Cu1 La1 O3 (space group R-3c), -1.2% uniaxial strain along [0001]
functional: DFT (PBEsol)
density of states within about 0.2 eV of the Fermi energy: 0.272 states/eV per atom
energy relative to the unstrained structure: 1.006 meV/atom
uniaxial stress (tension positive): -2.424 GPa

cyclohexasulfur (S), at 0.5 GPa
functional: rVV10
calculated band-gap energy: 1.65 eV
expt.: S (Fddd) at ambient pressure: band gap 2.65 eV (direct)